Computed values

4H-SiC in P63mc, Sc on Si's site next to vanadium (V, which isn't a vacancy) on Si's site, in its lowest form at each charge | hybrid DFT (HSE06) (remark: not checked against measurements) | lowest principal value of the force dipole tensor at defect charge q = 0 (positive when it dilates the crystal): 10.1 eV | second-largest principal component of the elastic dipole tensor for charge state 0 (positive if the defect expands the lattice): 18.6 eV | maximum eigenvalue of the elastic dipole tensor Pij for q = 0 (positive = expansive): 20.5 eV